Computed values

Crystal  Space group  Functional  Remark  net magnetization [Bohr magnetons per atom]  lab value
RbGaSn  P63/mmc  r²SCAN+rVV10  -  0.00  -
tetragonal Rb2CaCl4  I4/mmm  r²SCAN+rVV10  -  0.00  -
tetragonal Th2N2Te  I4/mmm  r2SCAN  -  0.00  -
orthorhombic Y4GaS2  Cmcm  r2SCAN  -  0.03  -
Co10Ge3O16  R-3m  HSE06  -  0.00  -
orthorhombic Y2Co2Al  Immm  r2SCAN  the magnetic order is undecided  0.46  -
SrMo6S8  R-3  r2SCAN  the magnetic order is undecided  0.12  -
tetragonal Li5PS  P4/mmm  r2SCAN  -  0.00  -
tetragonal Tm5Co2Ag  I4/mcm  r2SCAN  4f moments left out; the magnetic order is undecided  0.03  -
monoclinic ordered FeGa0.25Al0.75  P2/m  revTPSS  -  0.00  -
Sc3Rh2Si3  Cmcm  r2SCAN  -  0.00  -
tetragonal LaAuSb2  P4/nmm  r2SCAN  -  0.00  -
tetragonal ordered Rb0.5K0.5OH  I4/m  r²SCAN+rVV10  -  0.00  -
tetragonal NaInTe2  I4/mcm  HSE06  -  0.00  -
monoclinic Th2PbC2  C2/c  r2SCAN  -  0.00  -
orthorhombic Ni2HfSi  Pnma  r2SCAN  -  0.00  -
rhombohedral Bi2Te3  R-3m  r²SCAN+rVV10  -  0.00  -
orthorhombic Sc6Ni2In  Immm  r2SCAN  -  0.00  -
cubic Ni  Fm-3m  r2SCAN  -  0.74  saturation moment per atom 0.6 μB (bulk)
tetragonal Fe3Rh  P4/mmm  r2SCAN  -  2.41  Fe0.75Rh0.25 (alloy): saturation moment per atom 2.39 μB (0 K)
double perovskite Ba2MgMoO6  -  r2SCAN  -  0.00  -
tetragonal BaLa2MnS5  I4/mcm  r2SCAN  -  0.00  -
triclinic YFeW2O8  P-1  r²SCAN+U  the magnetic order is undecided  0.25  -
rhombohedral ZnRhF6  R-3  r2SCAN  the magnetic order is undecided  0.12  -
monoclinic YScO2(O2)  Cm  r2SCAN  -  0.00  -
ecandrewsite (ZnTiO3)  -  r2SCAN  -  0.00  -
tetragonal Fe5Ni4  I4/mmm  r2SCAN  -  1.87  -
cubic Co21Ge2B6  Fm-3m  r2SCAN  -  0.86  saturation moment per atom 0.406 μB (Cr23C6 type)
tetragonal GaZrNbO6  P4_2nm  r2SCAN  -  0.00  -
orthorhombic KCuZrSe3  Cmcm  HSE06  -  0.00  -
monoclinic ZnAs2  -  r2SCAN  -  0.00  -
orthorhombic ScVO3  Ibca  r²SCAN+U  the magnetic order is undecided  0.40  -